Computed values

PBE gives monoclinic HfO2 (P21/c) a minimum distance from Hf to any other atom of 2.044 Å.